Calculated properties

Pb2SnSeTe2 (P3m1), (11-20) surface, 6.7 Å film / r2SCAN / surface energy 0.38 J/m2
TaW3Mo4(010) surface (No. 71), 11.2 Å thick layer / r2SCAN / density of states within about 0.2 eV of the Fermi level 0.608 states/eV per atom
Cd4Zn3S6Se (R3m), neutral Cd interstitial, 42-atom cell, from the pure elements / optPBE-vdW (remark: doubtful: it includes the strain energy of another functional's geometry) / formation energy 2.42 eV
4H-ZnS (P63mc), Bi substituting for S (site 2 of 2), 1 in 16 / PBEsol (remark: doubtful: the moment doesn't fit the electron count, so bands are partly filled on this k-mesh) / computed widest gap near the Fermi level 0.452 eV / computed gap between filled and empty levels 0.000 eV [expt.: undoped ZnS (4H, P63mc): band gap 3.85 eV]
ZrNbO4 (C2/m), (001) surface, 6.4 Å film / PBEsol (remark: doubtful: a missing or small moment may come from starting with too little spin, or none) / work function 2.25 eV
Ti2PdSi2(100) surface (No. 127), 12.4 Å thick layer / MACE-MPA-0 (machine-learned potential) / surface energy 1.99 J/m2
Pb6SeS3Te2 (No. 5) / HSE06 / density 7.796 g/cm³ / mean distance to the nearest neighbour 3.005 Å / lattice constant a 7.604 Å / lattice constant b 13.12 Å / lattice constant c 7.607 Å / β of the conventional cell 110.1 °
NbWCo4 (No. 216) / r2SCAN / density of states within about 0.4 eV of the Fermi level 1.020 states/eV per atom / spin polarisation near the Fermi level -16.10 % / largest spin moment on one atom 1.768 μB